Simulation summary

Within DFT (PBEsol), wurtzite cadmium(II) oxide (space group #186) is found to have a frequency of the lowest Γ-point optical mode (negative values denote imaginary frequencies) of 55.01 cm^-1, an average lattice thermal conductivity at 300 K of 13.51 W/m-K, a lattice contribution to the thermal conductivity normal to the c axis at 300 K of 11.85 W/m-K, a lattice thermal conductivity κ_L along c at 300 K of 16.84 W/m-K and an average κ_L at 300 K (isotopically pure) of 13.99 W/m-K. Within r²SCAN+rVV10, ottemannite tin sesquisulfide is found to have a frequency of the lowest Γ-point optical mode (negative values denote imaginary frequencies) of 33.04 cm^-1.